DFT results

1. SmBi (space group Fm-3m), holes: HSE06 Seebeck coefficient α for a doping density of 1e+18/cm³ at 900 K -11 μV K⁻¹, Seebeck coefficient α for a doping density of 1e+19/cm³ at 900 K -11 μV K⁻¹, Seebeck coefficient α for a doping density of 1e+20/cm³ at 900 K -9 μV K⁻¹, Seebeck coefficient α for a doping density of 1e+21/cm³ at 900 K 14 μV K⁻¹
2. GaPtNb (space group No. 216): HSE06+SOC Seebeck coefficient S of the undoped material at 600 K -132 μV K⁻¹, Seebeck coefficient S of the undoped material at 900 K -68 μV K⁻¹
3. C₂₀H₁₂FeN₈Pt (space group No. 2), CB electrons: HSE06+SOC (remark: The electrons are so heavy that they may hop rather than move in bands, which the calculation assumes) (PF/τ)_max (300 K) 2.4 ×10¹⁰ W/(m K² s), (PF/τ)_max (600 K) 1.5 ×10¹⁰ W/(m K² s), (PF/τ)_max (900 K) 1.2 ×10¹⁰ W/(m K² s)
4. SrGeSe₂ (space group No. 26): r2SCAN+rVV10 vib. free energy (50 K) 23 meV per atom, vib. free energy (100 K) 17 meV per atom, vib. free energy (200 K) -7 meV per atom, vib. free energy (298 K) -44 meV per atom, vib. free energy (600 K) -198 meV per atom, vib. free energy (1000 K) -463 meV per atom
5. BaBi2O5 (space group Cmcm), electrons: HSE06+SOC Seebeck coefficient α for a doping density of 1e+18/cm³ at 900 K -9 μV K⁻¹, Seebeck coefficient α for a doping density of 1e+19/cm³ at 900 K -14 μV K⁻¹, Seebeck coefficient α for a doping density of 1e+20/cm³ at 900 K -54 μV K⁻¹, Seebeck coefficient α for a doping density of 1e+21/cm³ at 900 K -52 μV K⁻¹
6. NaBC6H3F5 (space group P21): r2SCAN+rVV10 vib. free energy (50 K) 141 meV per atom, vib. free energy (100 K) 139 meV per atom, vib. free energy (200 K) 131 meV per atom, vib. free energy (298 K) 118 meV per atom, vib. free energy (600 K) 54 meV per atom, vib. free energy (1000 K) -75 meV per atom
7. cryolite-type MnNa₃F₆: r2SCAN+U E_hull 0.0 meV per atom, mass per unit volume 3.19 g/cm³
8. YLa₃S₆ (space group No. 148), CB electrons: r2SCAN+SOC (PF/τ)_max (300 K) 12 ×10¹⁰ W/(m K² s), (PF/τ)_max (600 K) 15 ×10¹⁰ W/(m K² s), (PF/τ)_max (900 K) 15 ×10¹⁰ W/(m K² s)